Q: What does r²SCAN give for the (010) facet of sodium magnesium iron hydride Na<sub>2</sub>Mg<sub>2</sub>FeH<sub>8</sub> in Pbam (outermost layer H, subsurface NaH)?
A: The tensile surface stress averaged over directions is 0.5 N/m.

Task: estimate the r²SCAN with HSE06 band edges result for Li on Zn's site in AgZn3GaS5 in P1 (site 1a at 0.01 0.79 0.41, in the growth that favours it most) (remark: further charges may be stable).
Answer: formation energy with Fermi level at valence band top (charge +1) 1.58 eV, formation energy with Fermi level at valence band top (charge 0) 0.89 eV and formation energy with Fermi level at valence band top (charge -1) 1.27 eV

Task: estimate the r²SCAN result for a pair made of Ti on the Si site and O on the C site in 4H-SiC.
Answer: lowest energy found relative to the nearest pair (charge +2, 3.61 Å apart) 0.87 eV

Task: estimate the r²SCAN+rVV10 with HSE06 band edges result for S on the Cl site in SiS2-type BeCl<sub>2</sub> (at the allowed chemical potentials that minimize its formation energy).
Answer: formation energy with Fermi level in mid gap 1.13 eV